Simulation summary

Calculations on interstitial C (charge -1; spin moment 1 μB; 3.1 Å into the 4H-SiC from the interface at the Si face (0001) of 4H-SiC; nearest its centre are C at 0.0 Å, C at 1.4 Å and Si at 1.8 Å) in a stack of SiO2 on the polar faces of 4H-SiC with PBEsol on HSE06 geometries (remark: atoms' shifts narrowly missed their lab check; one small model of the interface) yield an initial-state C 1s binding-energy shift caused by the defect (one atom 2.8 Å from the defect's centre, the higher in value of 2 sorts there) of -0.49 eV, an initial-state Si 2p binding-energy shift caused by the defect (one atom 2.9 Å from the defect's centre) of -1.29 eV, an initial-state Si 2p binding-energy shift caused by the defect (one atom 3.0 Å from the defect's centre) of -0.32 eV, an initial-state C 1s binding-energy shift caused by the defect (one atom 3.0 Å from the defect's centre, the lower in value of 2 sorts there) of -0.30 eV, an initial-state C 1s binding-energy shift caused by the defect (one atom 3.0 Å from the defect's centre, the higher in value of 2 sorts there) of -0.24 eV and an initial-state Si 2p binding-energy shift caused by the defect (mean over 2 atoms 3.1 Å from the defect's centre) of -0.39 eV.